| Formula | experiment | Method | Remark | Result |
|---|---|---|---|---|
| Ge(110) contacted by Ag | Ag on Ge: Schottky barrier for electrons 0.56 eV (n-type, capacitance-voltage) | r2SCAN with HSE06 band edges | - | barrier height ΦBn 0.635 eV; barrier height ΦBp 0.0177 eV |
| Ti(10-10) (P63/mmc) on BaS(100) (Fm-3m) | - | r2SCAN+rVV10 with HSE06 band edges | this method failed a lab check: a barrier's change between two metals on one substrate | barrier height ΦBn 0.259 eV; barrier height ΦBp 2.81 eV |
| Ta2AlC(0001) (P63/mmc) on BN(110) (F-43m) | - | r2SCAN+rVV10 with HSE06 band edges | this method failed a lab check: a barrier's change between two metals on one substrate | barrier height ΦBn 3.18 eV; barrier height ΦBp 2.61 eV |
| In(101) (I4/mmm) on GeTe(11-20) (R3m) | - | r2SCAN+rVV10 with HSE06 band edges | this method failed a lab check: a barrier's change between two metals on one substrate | barrier height ΦBn 0.569 eV |
| Au(111) bonded to corundum-type In2O3(01−12) | - | r2SCAN+rVV10 with HSE06 band edges | - | barrier height ΦBn 0.378 eV |
| TiN(100) (Fm-3m) on CaS(100) (Fm-3m) | - | r2SCAN+rVV10 with HSE06 band edges | this method failed a lab check: a barrier's change between two metals on one substrate | barrier height ΦBn 0.674 eV; barrier height ΦBp 2.72 eV |
| V2GaC(0001) (P63/mmc) on ZnSiN2(120) (Pna21) | - | r2SCAN+rVV10 with HSE06 band edges | this method failed a lab check: a barrier's change between two metals on one substrate | barrier height ΦBn 1.98 eV; barrier height ΦBp 2.90 eV |
| VTc(100) (Pm-3m) on ZnGa2O4(100) (Fd-3m), fit 2 | - | r2SCAN+rVV10 with HSE06 band edges | this method failed a lab check: a barrier's change between two metals on one substrate | barrier height ΦBn 1.05 eV; barrier height ΦBp 3.37 eV |
| Cmcm YGe(001) on P-3m1 MgCl2(0001) | - | r2SCAN+rVV10 with HSE06 band edges | this method failed a lab check: a barrier's change between two metals on one substrate | barrier height ΦBn 0.669 eV; barrier height ΦBp 6.33 eV |
| Co2Si(001) (Pnma) on MgS(100) (Fm-3m) | - | r2SCAN+rVV10 with HSE06 band edges | this method failed a lab check: a barrier's change between two metals on one substrate | barrier height ΦBn 1.48 eV; barrier height ΦBp 2.36 eV |
| ZrGe2(001) (Cmcm) on LiBr(100) (Fm-3m), fit 2 | - | r2SCAN+rVV10 with HSE06 band edges | this method failed a lab check: a barrier's change between two metals on one substrate | barrier height ΦBn 2.91 eV; barrier height ΦBp 3.22 eV |
| P42/mnm MoO2(100) on I-42m Cu2CdSnS4(103) | - | r2SCAN+rVV10 with HSE06 band edges | this method failed a lab check: a barrier's change between two metals on one substrate | barrier height ΦBn 0.541 eV; barrier height ΦBp 0.529 eV |